First-principles data

We ran r²SCAN+rVV10//rev-vdW-DF2 on the reaction Ir(CH2CHCHCH2)(Cp)* + O* → Ir(Cp)* + CH2CHCH(CH2)O* on Ir(111) (remark: the same calculation in rev-vdW-DF2 missed its lab check; the path may rise further; only an estimate, as no saddle converged) and found that its activation barrier with respect to the separately adsorbed reactants is 0.93 eV.
We ran rev-vdW-DF2 on the reaction Mo(CH2CHCH2)Cp(CO)2* + O* → Mo(cyclo[CCHCHCHCH])(CH2CHCH2)(CO)2* + OH* on Mo(110) (remark: this method missed its lab check) and found that its activation barrier with respect to the separately adsorbed reactants is 1.62 eV.
We ran optB88-vdW//rev-vdW-DF2 on the surface reaction Ru(C2H5)* + H* = Ru* + C2H6* on the (10-15) facet of Ru (remark: the same calculation in rev-vdW-DF2 missed its lab check) and found that its activation barrier with respect to the separately adsorbed reactants is 1.13 eV.
We ran optB88-vdW//rev-vdW-DF2 on the surface step CCHCHCCHCHCH2CO* + O* → CCHCHCCHCHCHCO* + OH* on the (211) face of rhodium (remark: the same calculation in rev-vdW-DF2 missed its lab check) and found that its activation barrier with respect to the separately adsorbed reactants is 1.47 eV.
We ran RPBE//rev-vdW-DF2 on O-assisted acetylacetonate decomposition (acac* + O* → CH3C(O)CHC(CH2)O* + OH*) on Pt(111) (acac: acetylacetonate) (remark: the barrier may be too low, as DFT didn't follow the whole path) and found that its activation barrier with respect to the separately adsorbed reactants is 0.90 eV.